First-principles data

compound	symmetry	case	method	result
ordered Ga$_{0.75}$Al$_{0.25}$N (11$\bar{2}$0) surface	R3m	thickness t = 7.9 Å	DFT (PBEsol)	valence band maximum below the vacuum level 5.71 eV
Co$_{3}$Cu (110) surface	P4/mmm	thickness t = 3.5 Å	DFT (PBEsol)	average nearest-neighbor distance ⟨d$_{NN}$⟩ 2.342 Å; distance between the top and bottom atomic planes of the slab 1.803 Å; shortest nearest-neighbor distance 2.311 Å
Ge2Bi2S2Te3	R3m	neutral Te vacancy (next to 6 Bi), 36-atom cell, from the pure elements	r2SCAN+rVV10	E$_{f}$ 1.83 eV
SnGe$_{4}$SiN$_{8}$	I$\bar{4}$	neutral vacant N site (next to 2 Ge and 1 Si), vs. pure elements, 28 atoms/cell	HSE06 hybrid DFT	E$_{f}$ 3.48 eV